| formula | functional | remark | result |
|---|---|---|---|
| MoO2(101) (P4_2/mnm)/BaAgSb(0001) (P6_3/mmc) junction | r²SCAN+rVV10 | this method failed a lab check: work of separation | work of separation 1.03 J/m² |
| Fe(110)/C49-type TiSi2(111) | r²SCAN+rVV10 | this method failed its lab check | work of separation 3.80 J/m²; work of adhesion (at most twice the metal's surface energy) 3.80 J/m²; contact angle 70 degrees |